According to PBEsol+DMFT, PtCo2CuAl4 (I4/mmm, #139) has a largest screened d-shell local moment in the paramagnetic phase of 0.413 Bohr magnetons, a largest instantaneous d-shell magnetic moment of 1.371 Bohr magnetons and a quasiparticle mass renormalisation of 1.639. At the PBEsol+DMFT level, V_Ru× in K2NbRuO6 (Fm-3m, #225) (40 atoms/cell) shows a largest screened d-shell local moment in the paramagnetic phase of 1.401 Bohr magnetons and a largest instantaneous d-shell magnetic moment of 2.058 Bohr magnetons. At the PBEsol+DMFT level, Ta2Mn3Ge (P6_3/mmc, #194) shows a largest screened d-shell local moment in the paramagnetic phase of 1.146 Bohr magnetons and a largest instantaneous d-shell magnetic moment of 2.261 Bohr magnetons. At the PBEsol+DMFT level, the (100) surface of CaMnNiP2 (I-4m2) (7.5 Å film) shows a largest screened d-shell local moment in the paramagnetic phase of 2.938 Bohr magnetons and a largest instantaneous d-shell magnetic moment of 3.197 Bohr magnetons.